Calculated properties

Crystal & Space group & Theory & Result \\
\hline
NbKRbBr6 & P-31c & r2SCAN+rVV10 & electron band mass 8.30 mₑ \\
Rb4P2O7 & P63/mmc & r2SCAN & E_hull 0.0 meV/atom; E_coh 4.69 eV per atom; density 3.42 g/cm3 \\